- KNaTlPO4 [I-4, tetragonal]: SCAN (remark: doubtful: it includes the strain energy of another functional's geometry) excess enthalpy over a mechanical mixture of I-42m Na2TlPO4 and I-42m K2TlPO4 -8.524 meV/atom